Calculated properties

compound, space group, case, experiment, theory, remark, result
ZrSiC2, P63mc, -2.25% uniaxial strain along [0001], -, r²SCAN+D3(BJ), doubtful, average high-frequency dielectric constant 12.01; n_∞ (orientational average) 3.466
yttrium scandium indium nitride YScInN3, I4mm, -, -, PBE, doubtful, average high-frequency dielectric constant 10.55
strontium titanate (SrTiO3), P4mm, at 3 GPa, "SrTiO3 (Pm-3m) at ambient pressure: electronic permittivity = 6.1 (refractive index squared); SrTiO3 (phase not stated) at ambient pressure: refractive index = 2.38 (4.2 to 300 K), size of the birefringence = 0.0024 (single crystal, fully 18O-substituted, approximate low-temperature maximum, under 1.40 kV/cm along [110], rotating analyzer)", PBE, -, average high-frequency dielectric constant 6.181; n_∞ (orientational average) 2.486; Δn (n_e − n_o) 0.000
B1 lead telluride, -, -1.5% biaxial strain in the (110) plane, "unstrained PbTe (Fm-3m): refractive index = 5.5 (at 10600 nm, 298 K); unstrained PbTe (cubic, Fm-3m): electronic permittivity = 33", LDA, doubtful, average high-frequency dielectric constant 29.43; n_∞ (orientational average) 5.425
rock-salt potassium chloride, -, -, "electronic permittivity = 2.13 (rock-salt, square of optical refractive index), refractive index = 1.49 (at 1064 nm)", PBE, -, average high-frequency dielectric constant 2.290; n_∞ (orientational average) 1.513; Δn (n_e − n_o) 0.000